DFT results

We ran HSE on the complex formed by W incorporated on the Hf sublattice and a vacancy on the O sublattice (WHf–VO) in monoclinic HfO2 (charge -1, spin 3/2, on the O site with 3 Hf at a mean 2.08 Å, about C1 symmetry, nucleus: O with 1 W at 2.13 Å and 3 Hf at 2.13 to 2.21 Å, 2.13 Å from the atom with the most spin) and found that its principal ¹⁷O hyperfine value (smallest in size) is 2.99 MHz, its principal ¹⁷O hyperfine value (middle in size) is -4.63 MHz, its principal ¹⁷O hyperfine value (largest in size) is -5.15 MHz and its core-polarization part of the isotropic ¹⁷O hyperfine coupling is 2.67 MHz.
We ran ωB97X-D3(BJ) on the pre-reactive complex of the abstraction HfI4 + GeH3 → HfI3 + GeH3I in the gas phase (2S+1 = 2) and found that its Hf-I distance (bond that the reaction breaks) is 2.66 Å, its Hf-I Mayer bond order (bond that the reaction breaks) is 1.17, its Ge-I distance (bond that the reaction forms) is 3.47 Å and its Ge-I Mayer bond order (bond that the reaction forms) is 0.09.
When Ge on Zr's site next to Hf on Zr's site in monoclinic ZrO2 (P21/c) (charge -1, spin 1/2, about C1 symmetry, nucleus: Hf with 7 O at 2.04 to 2.27 Å, part of the defect, 3.06 Å from the atom with the most spin) is calculated with HSE (remark: this charge is never the stable one; the isotropic part lacks core polarization), the principal ¹⁷⁷Hf hyperfine value (smallest in size) is 1.77 MHz, the principal ¹⁷⁷Hf hyperfine value (middle in size) is 2.15 MHz and the principal ¹⁷⁷Hf hyperfine value (largest in size) is 3.15 MHz.
When HfO2:(Sr,Ta) in the polar Pca2₁ phase, on 6.25% and 12.5% of cation sites respectively (zero stress, one Hf26Ta4Sr2O64 special quasirandom structure (SQS)) is calculated with r²SCAN (remark: not checked against measurements), the Hill bulk modulus is 193 GPa and the Hill shear modulus is 100 GPa.
We ran r2SCAN+rVV10 on nonpolar orthorhombic Pbcn Hf0.5Zr0.5O2 co-doped with 3.12% Sc on the cation sublattice and 1.56% F on the anion sublattice (zero stress, one Zr16Hf15ScO63F special quasirandom structure (SQS)) (remark: not checked against measurements) and found that its energy relative to the polar Pca21 phase is 92.3 meV per formula unit.
When the reaction AlH(CH3)2* → AlH(CH3)* + CH3* on Al-terminated RuAl(100) whose surface already holds 6.5 CH3 per nm² (simulation cell of 1.07 nm² in the surface plane) is calculated with optB88-vdW//rev-vdW-DF2 (remark: this method puts whole depositions too far uphill; the layer rearranges into a higher form than its reference, and a lower one may exist), the reaction energy (each species adsorbed separately) is 0.49 eV.
When a Zn atom (bonded to 4 O at 1.87 to 2.07 Å) in a-GaZnO (Ga:Zn = 1:5) (non-defective cell, melt-quench realization 6) is calculated with HSE06 on r2SCAN geometries (remark: such values missed their lab check; a learned potential made the glass; the sign means little, as η is near 1), the quadrupole coupling C_Q of ⁶⁷Zn is -23.3 MHz.
We ran GGA-PBEsol on Sc diffusion along the (10-12)[1-210] symmetric tilt grain boundary in hcp Ru (remark: the same calculation in r2SCAN missed its lab check) and found that its energy of the substitutional Sc above the most stable state of Sc there is 0.00 eV and its energy of the pair of substitutional Sc and a vacancy on Ru sites above the most stable state of Sc there is 1.32 eV.